Calculated properties

compound	space group	system	theory	result
ScAsO<sub>3</sub>	Pnma	(0 0 1) face	DFT-r2SCAN	surface energy 0.28 J/m2
CuPS	Pnma	-	DFT-HSE06	calculated least direct gap 0.74 eV
V8MoTc2	C2/m	(11-1) surface	DFT-r2SCAN	surface energy 3.26 J/m2
Ag<sub>2</sub>Ga<sub>2</sub>Se<sub>3</sub>S	C2	-	DFT-r2SCAN	net magnetic moment 0.00 μB/atom
MgGa	I4<sub>1</sub>/a	-	DFT-r2SCAN	energy given off on taking up N2 3.87 eV per molecule; mass that the first step takes up as N2 5.0 %
MgB<sub>4</sub>	Pnma	-	AFQMC on cohesion (with the RPA's size correction)	cohesive energy by AFQMC 5.25 eV per atom; share of the cohesive energy that comes from correlation 28 %
Ba<sub>3</sub>Ru<sub>2</sub>O<sub>9</sub>	R-3c	-	DFT-r2SCAN	net magnetic moment 0.29 μB/atom
IrSn<sub>2</sub>	Fm-3m	-	DFT-r2SCAN	relative energy of the rutile form 78 meV per atom